DFT results

## AlTa2C (space group P63/mmc, #194), vacancy-mediated migration of K, on Al's site, paired with a vacancy of Al
optB86b-vdW on r2SCAN geometries results
remark: not checked against measurements
solute-vacancy binding energy (positive if they attract): 0.43 eV